DFT results

Within r²SCAN+U+rVV10, KNpVCl6 (P-31c) is found to have a sizes of spin moments (with spin-orbit coupling, Np) of 3.55 μB and a sizes of spin moments (with spin-orbit coupling, V) of 2.49 μB.
C2H12N6O6S2Zn (Fdd2) was studied in r²SCAN+rVV10, where its mean Bader basin volume (Zn) equals 11.3 Å³, its mean Bader basin volume (C) equals 4.5 Å³, its mean Bader basin volume (O) equals 16.1 Å³, its mean Bader basin volume (N) equals 17.5 Å³, its mean Bader basin volume (H) equals 2.8 Å³ and its mean Bader basin volume (S) equals 13.4 Å³.
BaCrSe$_3$ (C222$_1$, #20) was studied in r²SCAN+rVV10, where its mean Bader basin volume (Ba) equals 26.7 Å³, its mean Bader basin volume (Cr) equals 10.2 Å³ and its mean Bader basin volume (Se) equals 29.0 Å³.
CaRh$_2$Al$_9$ (I4$_1$/amd, #141) was studied in r2SCAN meta-GGA, where its field gradient Vzz (Ca) equals -1.06 ×10²¹ V/m², its field gradient's asymmetry (Ca) equals 0.00, its quadrupole coupling size (Ca) equals 1.05 MHz, its highest NQR line (Ca) equals 0.224 MHz, its field gradient Vzz (Rh) equals 2.81 ×10²¹ V/m² and its field gradient's asymmetry (Rh) equals 0.86.
CaNi$_2$Zn$_9$ (I4$_1$/amd, #141) was studied in r2SCAN meta-GGA, where its plasma frequency equals 3.72 eV, its rms Fermi velocity equals 3.54 ×10⁵ m/s, its resistivity times mean free path equals 14.1 ×10⁻¹⁶ Ω m², its lowest plasma frequency equals 3.54 eV, its highest plasma frequency equals 3.81 eV and its resistivity times mean free path along best axis equals 13.3 ×10⁻¹⁶ Ω m².
TiNbPdCu (P4mm) was studied in r2SCAN meta-GGA, where its mean Bader basin volume (Ti) equals 10.5 Å³, its mean Bader basin volume (Nb) equals 18.2 Å³, its mean Bader basin volume (Pd) equals 18.7 Å³ and its mean Bader basin volume (Cu) equals 13.7 Å³.
Ca$_2$Ni$_3$PdGe$_4$ (P$\bar{4}$m2, #115) was studied in r2SCAN meta-GGA, where its interband ε2 (3 eV) equals 6.6 and its interband ε2 (5 eV) equals 7.6.
Li$_6$OF$_4$ (Cmcm, #63) was studied in r²SCAN shifted to the HSE06 gap, where its onset of direct absorption at 1 per μm equals 7.46 eV, its theoretical onset above band gap equals 1.19 eV, its onset of direct absorption at 10 per μm equals 7.66 eV, its direct absorption at 589 nm equals 0.00 per μm and its efficiency of an ideal solar cell 0.5 μm thick by direct absorption equals 0.0 %.
Ca$_2$Ir$_3$PdSn$_4$ (P$\bar{4}$m2, #115) was studied in r2SCAN meta-GGA, where its states at the Fermi level per eV per atom of its element (Ca 3d) equals 0.46, its states at the Fermi level per eV per atom of its element (Ir 5d) equals 0.75, its states at the Fermi level per eV per atom of its element (Pd 4d) equals 0.38, its states at the Fermi level per eV per atom of its element (Sn 5s) equals 0.059 and its states at the Fermi level per eV per atom of its element (Sn 5p) equals 0.52.
La$_6$PdZn$_5$ (Cmmm, #65) was studied in r2SCAN meta-GGA, where its states at the Fermi level per eV per atom of its element (La 5d) equals 1.34, its states at the Fermi level per eV per atom of its element (La 4f) equals 0.13, its states at the Fermi level per eV per atom of its element (Pd 4d) equals 0.22 and its states at the Fermi level per eV per atom of its element (Zn 3d) equals 0.020.
Pd2CrSe6 (C2/m) was studied in r²SCAN+rVV10, where its log moment slope with log volume equals 0.34 and its hydrostatic bulk modulus equals 45.8 GPa.
Co25Al4 (I-43m) was studied in r2SCAN meta-GGA, where its formation energy equals -0.07 eV per atom.
Mg$_4$NiSn (Immm, #71) was studied in r2SCAN meta-GGA, where its mean Bader basin volume (Mg) equals 8.0 Å³, its mean Bader basin volume (Ni) equals 34.8 Å³ and its mean Bader basin volume (Sn) equals 55.5 Å³.
Within r2SCAN meta-GGA, TaRhPt$_2$ (I4/mmm, #139) is found to have a formation energy of -0.71 eV per atom.
Within r²SCAN+rVV10, BiNi$_2$Te$_2$ (R$\bar{3}$m, #166) is found to have an interband ε2 (0.5 eV) of 81, an interband ε2 (0.75 eV) of 54, an interband ε2 (1 eV) of 38, an interband ε2 (1.25 eV) of 30, an interband ε2 (1.5 eV) of 17 and an interband ε2 (2 eV) of 14.
NpMgPd6 (P4/mmm) was studied in r2SCAN meta-GGA, where its plasma frequency equals 3.56 eV, its rms Fermi velocity equals 4.06 ×10⁵ m/s, its resistivity times mean free path equals 18.0 ×10⁻¹⁶ Ω m², its lowest plasma frequency equals 3.02 eV, its highest plasma frequency equals 3.80 eV and its resistivity times mean free path along best axis equals 16.0 ×10⁻¹⁶ Ω m².
Within r2SCAN meta-GGA, LaPtAlN (P4/nmm, #129) is found to have a states at the Fermi level of 0.32 per eV per atom.
Bi$_2$Se$_2$S (R3m, #160) was studied in r²SCAN shifted to the HSE06 gap + spin-orbit coupling, where its theoretical onset above band gap equals 0.12 eV, its onset of direct absorption at 10 per μm equals 1.43 eV, its direct absorption at 589 nm equals 41 per μm and its efficiency of an ideal solar cell 0.5 μm thick by direct absorption equals 10.6 %.
LaY$_2$In$_3$Te$_6$ (C2/m, #12) was studied in r²SCAN+rVV10 shifted to the HSE06 gap, where its refractive index at 589 nm (at 4° from a) equals 3.70, its refractive index at 589 nm (along b) equals 3.70 and its refractive index at 589 nm (nearly perpendicular to the ab plane) equals 4.13.
Within r2SCAN meta-GGA, inverse spinel magnesium gallate (P4$_1$22, #91) is found to have a mean electron effective mass of 0.31 electron masses.
Rb4H2ClF (P2/m) was studied in r²SCAN+rVV10, where its energy above hull equals 36 meV/atom, its cohesive energy equals 2.68 eV/atom and its density equals 3.01 g/cm³.
Within r2SCAN meta-GGA, Y6RhPd2 (Immm) is found to have a mean Bader basin volume (Y) of 21.0 Å³, a mean Bader basin volume (Rh) of 40.0 Å³ and a mean Bader basin volume (Pd) of 30.0 Å³.
Within r2SCAN meta-GGA, Ac$_3$Al$_4$Si$_6$ (P$\bar{3}$m1, #164) is found to have a states at the Fermi level per eV per atom of its element (Ac 6d) of 0.50, a states at the Fermi level per eV per atom of its element (Ac 5f) of 0.11, a states at the Fermi level per eV per atom of its element (Al 3p) of 0.13 and a states at the Fermi level per eV per atom of its element (Si 3p) of 0.15.
FeO(SO4) (C2/c) was studied in r²SCAN+U, where its hole mass (at 11° from the normal to the bc plane) equals 6.1 m_e, its hole mass (at 11° from c) equals 13 m_e and its hole mass (along b) equals 19 m_e.